* the reaction CH3CH2OH* → CH3CH2O* + H* on Mo(110) precovered with 5.3 Br per nm², 1.12 nm² cell: harmonic transition-state theory on r²SCAN+rVV10//rev-vdW-DF2 (remark: the same calculation in rev-vdW-DF2 missed its lab check on clean surfaces' barriers; the layer rearranges into a higher form than its reference, and a lower one may exist) log10(k1/s⁻¹), forward step, T = 200 °C 8.4, log10(k1/s⁻¹), forward step, T = 300 °C 9.1, log10(k1/s⁻¹), forward step, T = 400 °C 9.6, log10 of the reverse rate coefficient in s⁻¹ per surface site at 300 °C, for unit coverages of the reacting species -2.6
* reaction Ru(C₂H₅)* + O* → Ru(C₂H₄)* + OH* on the Ru(101̄1) surface: harmonic transition-state theory on RPBE//rev-vdW-DF2 log10 of the forward rate constant in s⁻¹ at 200 °C, per site at unit coverages 0.2, log10 of the forward rate constant in s⁻¹ at 300 °C, per site at unit coverages 2.3, log10 of the forward rate constant in s⁻¹ at 400 °C, per site at unit coverages 3.7, log10 of the reverse rate coefficient in s⁻¹ per surface site at 300 °C, for unit coverages of the reacting species 7.0